Calculated properties

At the r2SCAN meta-GGA level, the yttrium indium arsenide Y5In2As in Ama2 shows a spin polarisation of the current, negative for the minority spin of 0.0 %, a lowest plasma frequency of any direction of 0.82 eV, a highest plasma frequency of any direction of 0.95 eV, a resistivity times mean free path of 100.1 10⁻¹⁶ Ω m², a resistivity times mean free path, along the best axis of 89.8 10⁻¹⁶ Ω m² and a resistivity times mean free path, along the worst axis of 109.9 10⁻¹⁶ Ω m².

According to r2SCAN+rVV10, Ti8In4BN3 in P-3m1 has a spin polarisation of the current, negative for the minority spin of 0.0 %, a root-mean-square Fermi velocity of 2.70 10⁵ m/s, a lowest plasma frequency of any direction of 2.10 eV, a resistivity times mean free path of 20.2 10⁻¹⁶ Ω m², a resistivity times mean free path, along the best axis of 16.0 10⁻¹⁶ Ω m² and a resistivity times mean free path, along the worst axis of 42.1 10⁻¹⁶ Ω m².

According to r2SCAN+rVV10, HfSiTe in P4/nmm has a spin polarisation of the current, negative for the minority spin of 0.0 %, a root-mean-square Fermi velocity of 7.64 10⁵ m/s, a lowest plasma frequency of any direction of 1.25 eV, a resistivity times mean free path of 29.4 10⁻¹⁶ Ω m², a resistivity times mean free path, along the best axis of 20.9 10⁻¹⁶ Ω m² and a resistivity times mean free path, along the worst axis of 159.2 10⁻¹⁶ Ω m².

At the r2SCAN+rVV10 level, Y6C2I7 in C2/m shows a spin polarisation of the current, negative for the minority spin of -55 %, a root-mean-square Fermi velocity of 2.78 10⁵ m/s, a lowest plasma frequency of any direction of 0.41 eV, a resistivity times mean free path of 79.8 10⁻¹⁶ Ω m², a resistivity times mean free path, along the best axis of 29.7 10⁻¹⁶ Ω m² and a resistivity times mean free path, along the worst axis of 648.5 10⁻¹⁶ Ω m².

At the r2SCAN+rVV10 level, CsCl-type ScRu shows a spin polarisation of the current, negative for the minority spin of 0.0 %, a root-mean-square Fermi velocity of 7.05 10⁵ m/s, a lowest plasma frequency of any direction of 7.70 eV, a resistivity times mean free path of 6.4 10⁻¹⁶ Ω m², a resistivity times mean free path, along the best axis of 6.4 10⁻¹⁶ Ω m² and a resistivity times mean free path, along the worst axis of 6.4 10⁻¹⁶ Ω m².

According to r2SCAN meta-GGA, the palladium platinum telluride PdPtTe2 in R3m has a spin polarisation of the current, negative for the minority spin of 0.0 %, a lowest plasma frequency of any direction of 5.14 eV, a highest plasma frequency of any direction of 6.83 eV, a resistivity times mean free path of 11.0 10⁻¹⁶ Ω m², a resistivity times mean free path, along the best axis of 9.5 10⁻¹⁶ Ω m² and a resistivity times mean free path, along the worst axis of 15.8 10⁻¹⁶ Ω m².

At the r2SCAN meta-GGA level, the strontium platinum nitride Sr2PtN in Cmcm shows a spin polarisation of the current, negative for the minority spin of 0.0 %, a lowest plasma frequency of any direction of 0.67 eV, a highest plasma frequency in r2SCAN of 4.17 eV, a resistivity times mean free path of 35.0 10⁻¹⁶ Ω m², a resistivity times mean free path, along the best axis of 12.5 10⁻¹⁶ Ω m² and a resistivity times mean free path, along the worst axis of 364.6 10⁻¹⁶ Ω m².

According to r2SCAN meta-GGA, Hf6SbTe in C2 has a spin polarisation of the current, negative for the minority spin of 0.0 %, a lowest plasma frequency of any direction of 1.68 eV, a highest plasma frequency of any direction of 1.86 eV, a resistivity times mean free path of 37.1 10⁻¹⁶ Ω m², a resistivity times mean free path, along the best axis of 32.2 10⁻¹⁶ Ω m² and a resistivity times mean free path, along the worst axis of 41.5 10⁻¹⁶ Ω m².

According to r2SCAN+rVV10, the lanthanum zinc antimonide LaZnSb2 in P4/nmm has a spin polarisation of the current, negative for the minority spin of 0.0 %, a root-mean-square Fermi velocity of 7.97 10⁵ m/s, a lowest plasma frequency of any direction of 1.69 eV, a resistivity times mean free path of 20.2 10⁻¹⁶ Ω m², a resistivity times mean free path, along the best axis of 14.3 10⁻¹⁶ Ω m² and a resistivity times mean free path, along the worst axis of 113.6 10⁻¹⁶ Ω m².

At the r2SCAN meta-GGA level, WMnP2 in P63/mmc shows a spin polarisation of the current, negative for the minority spin of 0.0 %, a lowest plasma frequency of any direction of 2.82 eV, a highest plasma frequency of any direction of 3.09 eV, a resistivity times mean free path of 19.5 10⁻¹⁶ Ω m², a resistivity times mean free path, along the best axis of 17.3 10⁻¹⁶ Ω m² and a resistivity times mean free path, along the worst axis of 26.2 10⁻¹⁶ Ω m².

At the r2SCAN+rVV10 level, the lanthanum zinc arsenide La4Zn3As8 in P-42m shows a spin polarisation of the current, negative for the minority spin of 0.0 %, a root-mean-square Fermi velocity of 10.43 10⁵ m/s, a lowest plasma frequency of any direction of 1.16 eV, a resistivity times mean free path of 26.5 10⁻¹⁶ Ω m², a resistivity times mean free path, along the best axis of 18.2 10⁻¹⁶ Ω m² and a resistivity times mean free path, along the worst axis of 287.4 10⁻¹⁶ Ω m².

According to r2SCAN+rVV10, Au3Zn intermetallic in Cmce has a spin polarisation of the current, negative for the minority spin of 0.0 %, a root-mean-square Fermi velocity of 8.34 10⁵ m/s, a lowest plasma frequency of any direction of 4.53 eV, a resistivity times mean free path of 19.6 10⁻¹⁶ Ω m², a resistivity times mean free path, along the best axis of 18.1 10⁻¹⁶ Ω m² and a resistivity times mean free path, along the worst axis of 22.7 10⁻¹⁶ Ω m².

According to r2SCAN+rVV10, the strontium gallium selenide Sr2Ga2Se in R-3m has a spin polarisation of the current, negative for the minority spin of 0.0 %, a root-mean-square Fermi velocity of 4.82 10⁵ m/s, a lowest plasma frequency of any direction of 0.44 eV, a resistivity times mean free path of 41.6 10⁻¹⁶ Ω m², a resistivity times mean free path, along the best axis of 28.1 10⁻¹⁶ Ω m² and a highest plasma frequency of any direction of 3.08 eV.

At the r2SCAN meta-GGA level, Y2MgGe2 in P4/mbm shows a spin polarisation of the current, negative for the minority spin of 0.0 %, a lowest plasma frequency of any direction of 2.29 eV, a highest plasma frequency of any direction of 3.18 eV, a resistivity times mean free path of 36.6 10⁻¹⁶ Ω m², a resistivity times mean free path, along the best axis of 24.9 10⁻¹⁶ Ω m² and a resistivity times mean free path, along the worst axis of 48.0 10⁻¹⁶ Ω m².

According to r2SCAN meta-GGA, YZnSn in P63/mmc has a spin polarisation of the current, negative for the minority spin of 0.0 %, a lowest plasma frequency of any direction of 1.71 eV, a highest plasma frequency of any direction of 2.43 eV, a resistivity times mean free path of 55.9 10⁻¹⁶ Ω m², a resistivity times mean free path, along the best axis of 47.9 10⁻¹⁶ Ω m² and a resistivity times mean free path, along the worst axis of 83.7 10⁻¹⁶ Ω m².

At the r2SCAN+rVV10 level, the titanium gallium telluride Ti2Ga4Te in P4/nmm shows a spin polarisation of the current, negative for the minority spin of 0.0 %, a root-mean-square Fermi velocity of 4.53 10⁵ m/s, a lowest plasma frequency of any direction of 2.17 eV, a resistivity times mean free path of 18.8 10⁻¹⁶ Ω m², a resistivity times mean free path, along the best axis of 14.5 10⁻¹⁶ Ω m² and a resistivity times mean free path, along the worst axis of 47.0 10⁻¹⁶ Ω m².

According to r2SCAN+rVV10, AuGe2SbTe4 in Cmmm has a spin polarisation of the current, negative for the minority spin of 0.0 %.

At the r2SCAN meta-GGA level, Heusler Fe2VGa shows a spin polarisation of the current, negative for the minority spin of 0.0 %, a lowest plasma frequency of any direction of 3.16 eV, a highest plasma frequency of any direction of 3.16 eV, a resistivity times mean free path of 19.0 10⁻¹⁶ Ω m², a resistivity times mean free path, along the best axis of 19.0 10⁻¹⁶ Ω m² and a resistivity times mean free path, along the worst axis of 19.0 10⁻¹⁶ Ω m².

According to DFT (PBE), AuBe12 intermetallic in I4/mmm has a spin polarisation of the current, negative for the minority spin of 0.0 %.

According to r2SCAN meta-GGA, Nb2CS MAX phase in P63/mmc has a spin polarisation of the current, negative for the minority spin of 0.0 %, a lowest plasma frequency of any direction of 2.95 eV, a highest plasma frequency of any direction of 5.74 eV, a resistivity times mean free path of 11.7 10⁻¹⁶ Ω m², a resistivity times mean free path, along the best axis of 9.1 10⁻¹⁶ Ω m² and a resistivity times mean free path, along the worst axis of 27.9 10⁻¹⁶ Ω m².

At the r2SCAN meta-GGA level, Ca3Hg4Po in R3m shows a spin polarisation of the current, negative for the minority spin of 0.0 %, a lowest plasma frequency of any direction of 0.45 eV, a highest plasma frequency of any direction of 3.77 eV, a resistivity times mean free path of 35.1 10⁻¹⁶ Ω m², a resistivity times mean free path, along the best axis of 23.7 10⁻¹⁶ Ω m² and a resistivity times mean free path, along the worst axis of 961.0 10⁻¹⁶ Ω m².

According to r2SCAN+rVV10, the potassium barium nickel phosphide K2BaNi2P2 in C2/m has a spin polarisation of the current, negative for the minority spin of 0.0 %, a root-mean-square Fermi velocity of 3.82 10⁵ m/s, a lowest plasma frequency of any direction of 0.72 eV, a resistivity times mean free path of 34.5 10⁻¹⁶ Ω m², a resistivity times mean free path, along the best axis of 13.3 10⁻¹⁶ Ω m² and a resistivity times mean free path, along the worst axis of 217.6 10⁻¹⁶ Ω m².

At the r2SCAN+rVV10 level, Ca2Pd8B2H in Cmmm shows a spin polarisation of the current, negative for the minority spin of 0.0 %, a root-mean-square Fermi velocity of 6.31 10⁵ m/s, a lowest plasma frequency of any direction of 3.54 eV, a resistivity times mean free path of 19.2 10⁻¹⁶ Ω m², a resistivity times mean free path, along the best axis of 13.8 10⁻¹⁶ Ω m² and a resistivity times mean free path, along the worst axis of 24.3 10⁻¹⁶ Ω m².

According to DFT (PBE), Th6Pd5Au3 in R3 has a spin polarisation of the current, negative for the minority spin of 0.0 %.

At the r2SCAN+rVV10 level, Li4IrPdPt2 intermetallic in P-6m2 shows a spin polarisation of the current, negative for the minority spin of 0.0 %, a root-mean-square Fermi velocity of 7.61 10⁵ m/s, a lowest plasma frequency of any direction of 1.13 eV, a resistivity times mean free path of 10.0 10⁻¹⁶ Ω m², a resistivity times mean free path, along the best axis of 6.8 10⁻¹⁶ Ω m² and a resistivity times mean free path, along the worst axis of 144.7 10⁻¹⁶ Ω m².

According to DFT (PBE), the vanadium molybdenum boride V2MoB4 in Immm has a spin polarisation of the current, negative for the minority spin of 0.0 %.

According to r2SCAN meta-GGA, the zirconium copper antimonide Zr5CuSb3 in P63/mcm has a spin polarisation of the current, negative for the minority spin of 0.0 %, a lowest plasma frequency of any direction of 2.12 eV, a highest plasma frequency of any direction of 3.93 eV, a resistivity times mean free path of 24.1 10⁻¹⁶ Ω m², a resistivity times mean free path, along the best axis of 13.0 10⁻¹⁶ Ω m² and a resistivity times mean free path, along the worst axis of 41.7 10⁻¹⁶ Ω m².

At the r2SCAN meta-GGA level, the tantalum niobium indium carbide TaNb2InC2 in P63/mmc shows a spin polarisation of the current, negative for the minority spin of 0.0 %, a lowest plasma frequency of any direction of 1.67 eV, a highest plasma frequency of any direction of 2.51 eV, a resistivity times mean free path of 36.1 10⁻¹⁶ Ω m², a resistivity times mean free path, along the best axis of 29.7 10⁻¹⁶ Ω m² and a resistivity times mean free path, along the worst axis of 64.0 10⁻¹⁶ Ω m².

At the r2SCAN meta-GGA level, Nb5Pt3 intermetallic in C2 shows a spin polarisation of the current, negative for the minority spin of 0.0 %, a lowest plasma frequency of any direction of 1.34 eV, a highest plasma frequency of any direction of 1.82 eV, a resistivity times mean free path of 33.8 10⁻¹⁶ Ω m², a resistivity times mean free path, along the best axis of 27.7 10⁻¹⁶ Ω m² and a resistivity times mean free path, along the worst axis of 42.3 10⁻¹⁶ Ω m².

According to r2SCAN+rVV10, the praseodymium platinum boride PrPt6B2 in P6/mmm has a spin polarisation of the current, negative for the minority spin of 0.0 %, a root-mean-square Fermi velocity of 7.95 10⁵ m/s, a lowest plasma frequency of any direction of 5.09 eV, a resistivity times mean free path of 13.6 10⁻¹⁶ Ω m², a resistivity times mean free path, along the best axis of 13.4 10⁻¹⁶ Ω m² and a resistivity times mean free path, along the worst axis of 13.9 10⁻¹⁶ Ω m².

According to r2SCAN meta-GGA, 1T-NbTe2 in P-3m1 has a spin polarisation of the current, negative for the minority spin of 0.0 %, a lowest plasma frequency of any direction of 2.71 eV, a highest plasma frequency of any direction of 4.24 eV, a resistivity times mean free path of 16.5 10⁻¹⁶ Ω m², a resistivity times mean free path, along the best axis of 13.5 10⁻¹⁶ Ω m² and a resistivity times mean free path, along the worst axis of 29.3 10⁻¹⁶ Ω m².

According to r2SCAN meta-GGA, the sodium bismuth antimonide Na2BiSb in Fm-3m has a spin polarisation of the current, negative for the minority spin of 0.0 %, a lowest plasma frequency of any direction of 8.46 eV, a highest plasma frequency of any direction of 8.46 eV, a resistivity times mean free path of 9.3 10⁻¹⁶ Ω m², a resistivity times mean free path, along the best axis of 9.3 10⁻¹⁶ Ω m² and a resistivity times mean free path, along the worst axis of 9.3 10⁻¹⁶ Ω m².